DFT results

Task: estimate the r²SCAN result for a (110) slab of MnCoPd2 (space group Pmmm) (6.7 Å thick film).
Answer: density of states N(E) averaged over approximately E_F ± 0.2 eV 0.567 states/eV per atom, spin polarization ratio near the Fermi energy -55.15 % and maximum spin magnetic moment on a single atom 4.217 Bohr magnetons

Q: What does GGA-PBEsol give for the (010) surface of Fe3CoNi2 (space group C2/m) (5.4 Å film)?
A: The density of states N(E) averaged over approximately E_F ± 0.2 eV is 1.132 states/eV per atom, the spin polarization ratio near the Fermi energy is -68.28 % and the maximum spin magnetic moment on a single atom is 2.982 Bohr magnetons.

Q: What does GGA-PBE give for a (010) slab of CoAgCu (space group P2_1/m) (6.7 Å thick film)?
A: The density of states N(E) averaged over approximately E_F ± 0.2 eV is 0.829 states/eV per atom, the spin polarization ratio near the Fermi energy is -66.59 % and the maximum spin magnetic moment on a single atom is 1.890 Bohr magnetons.

Task: estimate the GGA-PBEsol result for MgZr3 (space group Pm-3m).
Answer: density of states N(E) averaged over approximately E_F ± 0.2 eV 1.009 states/eV per atom

Q: What does revPBE give for a (001) slab of Ag (with a thickness of about 12 Å)?
A: The density of states N(E) averaged over approximately E_F ± 0.2 eV is 0.252 states/eV per atom.

Q: What does rVV10 give for a (100) slab of FeB-type HfSi (6.9 Å thick film)?
A: The density of states N(E) averaged over approximately E_F ± 0.2 eV is 0.562 states/eV per atom.

Task: estimate the GGA-PBE result for a (100) slab of SrAl4 (space group I4/mmm) (6.6 Å thick film).
Answer: density of states N(E) averaged over approximately E_F ± 0.2 eV 0.508 states/eV per atom

Task: estimate the GGA-PBEsol result for the (100) surface of Nb3V (space group Pmma) (6.4 Å film).
Answer: density of states N(E) averaged over approximately E_F ± 0.2 eV 1.697 states/eV per atom